MACE-MPA-0+D3(BJ) (machine-learned potential) gives monoclinic Mo<sub>3</sub>S<sub>4</sub>Se<sub>2</sub> (Cm) a K<sub>0</sub> of 81 GPa.
PET-OMat-S (machine-learned potential) gives monoclinic PbSi<sub>2</sub>CGe<sub>2</sub> (Cm) a K<sub>0</sub> of 69 GPa.
PBEsol predicts that orthorhombic AlIn<sub>3</sub>PAs<sub>3</sub> (Amm2) has a K<sub>0</sub> of 62 GPa.
PET-OMAD-S (machine-learned potential) predicts that triclinic Sc<sub>2</sub>YInAl<sub>2</sub>N<sub>6</sub> (P1) has a K<sub>0</sub> of 146 GPa.
PET-OMat-S (machine-learned potential) gives monoclinic Os<sub>3</sub>RuP<sub>8</sub> (C2/m) a K<sub>0</sub> of 201 GPa.
PET-MAD-S 1.6 (machine-learned potential) predicts that monoclinic Sc<sub>3</sub>AlInN<sub>5</sub> (Cm) has a K<sub>0</sub> of 203 GPa.
MACE-MPA-0 (machine-learned potential) gives tetragonal La<sub>6</sub>In<sub>2</sub>CO (P4/mmm) a K<sub>0</sub> of 58 GPa.
PBEsol gives Na2Sb2TeSe3 (Pm) a K<sub>0</sub> of 37 GPa.